Calculated properties

ωB97M-V/SMD//B3LYP-D4 gives the first transition state in the aqueous cleavage of the Si-H bond of SiH(GeH3)(OH)-H (a cluster model of SiGe) by HF (3 further explicit waters, etchant at 1 mol/L, associative path; at this point: Si-F forms and 2 H transfers) a Si(central)–H(leaving) Wiberg index of 0.90, a partial charge on the central Si from IAO population analysis of 0.93 e, a charge of the departing H atom in the intrinsic atomic orbital basis of -0.19 e and a forming-bond Si–F Wiberg index of 0.31.
optB88-vdW//rev-vdW-DF2 predicts that the surface reaction MoOCl₄_ads → MoCl₄_ads + O_ads on Mo(321) with 7.2 × 10¹⁴ cm⁻² of preadsorbed Cl (simulation cell of 1.11 nm² in the surface plane) (remark: the same calculation in rev-vdW-DF2 missed its lab check on clean surfaces' barriers; the layer rearranges into a higher form than its reference, and a lower one may exist; the clean surface's value is doubtful; further bonds break past the saddle) has a change in apparent activation energy relative to the clean surface, both measured from the gas phase of 4.02 eV.
PBEsol on HSE06 geometries gives Ti on Al's site next to interstitial H in wurtzite AlN in P63mc (charge -1, spin 1/2, about Cs symmetry, nucleus: Al with 4 N at 1.86 to 1.90 Å, 3.13 Å from the atom with the most spin) (remark: the isotropic part lacks core polarization) a ²⁷Al Fermi contact coupling A_iso of 25.0 MHz and a ²⁷Al dipolar hyperfine coupling b (A∥ = a_iso + 2b) of 0.54 MHz.
rev-vdW-DF2//r2SCAN+rVV10 predicts that the reaction SiH2Cl* → SiH2* + Cl* (further dissociation; following SiH2Cl2 → SiH2Cl* + Cl*; the grafted Si is bonded to three Ta of the surface) on Ta(110) surface, no adsorbates or surface termination groups (1.23 nm² slab cell) (remark: not checked against measurements) has a reverse barrier of 1.56 eV.
HSE06 ΔSCF on r2SCAN+rVV10 geometries predicts that a Cl atom (in C2H3Cl2HfO2; bonded to Hf; one of 2 alike) of the adsorbed product of the step O-HfCl3* + AcOH → O-HfCl2(OAc)* + HCl (earlier: HfCl4 binds at O-H and loses Cl as HCl) on α-cristobalite SiO2(101) with 4.9 single silanols per nm² (coverage 0.61 per nm²) (remark: its lab check passed, but had no case like this; the product may have lower forms) has a Cl 2p3/2 core ionization energy (relative to the vacuum level of the surface with no adsorbate, calibrated using one experimental peak) of 204.77 eV.
BEEF-vdW on rev-vdW-DF2 geometries predicts that an ordered monolayer of the carboxylic acid C12H24O3 (R-COOH → RCOO* + ½ H2, R = 11-hydroxyundecyl) on Rh(111) (clean surface) (grafting density 5.36 molecules/nm², 1 per simulation cell) (remark: not checked against measurements) has a reaction energy per molecule relative to the uncoated surface and gas-phase molecules (negative = favorable) of -1.30 eV and a bare-surface work function Φ0 of 5.36 eV.
r2SCAN+rVV10 predicts that a shorted capacitor of wurtzite Al0.67Sc0.33N (0001) between Ti-ended TiN(111) electrodes (8 cation planes thick, ordered alloy with zigzag chains of the rarer cation, rock-salt TiN strained to fit the film, abrupt single-domain model, polarized from bottom to top, with one added N atom in the layer of cation plane 3 from the bottom, one per 55 Å², neutral cell, planes counted from the interface that the polarization points away from) (remark: not checked against measurements; the electrode is strained by up to 5.6%) has an electronic density of states D(EF) in cation layer 1 of 0.075 per eV per cation, an electronic density of states D(EF) in cation layer 2 of 0.0045 per eV per cation, an electronic density of states D(EF) in cation layer 3 of 0.00077 per eV per cation, an electronic density of states D(EF) in cation layer 4 of 0.00013 per eV per cation, an electronic density of states D(EF) in cation layer 5 of 0.00023 per eV per cation and an electronic density of states D(EF) in cation layer 6 of 0.0011 per eV per cation.
r2SCAN+rVV10 predicts that the band of the C-H stretch of CH3 bonded to Ru and Si (the lower in wavenumber of 2 such; 2 modes per cell) at the reacting site before the step SiMe3* → SiMe2* + Me* (earlier: SiMe3(NMe2) dissociates at its bond to NMe2) on bare (0001)-oriented Ru (lateral cell size 1.0 nm²) has a mean internuclear distance r of the bonds taking part in the stretch of 1.127 angstrom and a longitudinal Cartesian force constant between the bonded atoms of 21.0 eV/Å².